Within r²SCAN, CaGeZn in P63/mmc is found to have a ρλ product along the least favorable axis of 43.0 ×10⁻¹⁶ Ω m².
Within r²SCAN, InIrO4 in P21/c is found to have a ρλ product along the least favorable axis of 154 ×10⁻¹⁶ Ω m².
Pd6CuSe2 in Fmmm was studied in r²SCAN, where its ρλ product along the least favorable axis equals 32.6 ×10⁻¹⁶ Ω m².
OPdTi3 in Cmcm was studied in r²SCAN, where its ρλ product along the least favorable axis equals 23.9 ×10⁻¹⁶ Ω m².
Within r²SCAN, TlYb2 in Pnma is found to have a ρλ product along the least favorable axis of 44.1 ×10⁻¹⁶ Ω m².
Within r²SCAN, BaAg3Ga in Fmm2 is found to have a ρλ product along the least favorable axis of 27.5 ×10⁻¹⁶ Ω m².
Al7Fe5La in Imm2 was studied in r²SCAN, where its ρλ product along the least favorable axis equals 20.3 ×10⁻¹⁶ Ω m² and its spin polarization of the current equals 33 %.
Co2La2Te in P63/mmc was studied in r²SCAN, where its ρλ product along the least favorable axis equals 87.9 ×10⁻¹⁶ Ω m² and its spin polarization of the current equals -25 %.
Within r²SCAN, SSe4Y5 in I4/mmm is found to have a ρλ product along the least favorable axis of 27.7 ×10⁻¹⁶ Ω m².
Within r²SCAN, Al6VZr in P4/mmm is found to have a ρλ product along the least favorable axis of 39.9 ×10⁻¹⁶ Ω m² and a spin polarization of the current of -7 %.
Within r²SCAN, AuCaNi in Imma is found to have a ρλ product along the least favorable axis of 21.7 ×10⁻¹⁶ Ω m².
Sr2Bi4Sb in Fmmm was studied in r2SCAN+rVV10, where its ρλ product along the least favorable axis equals 20.6 ×10⁻¹⁶ Ω m².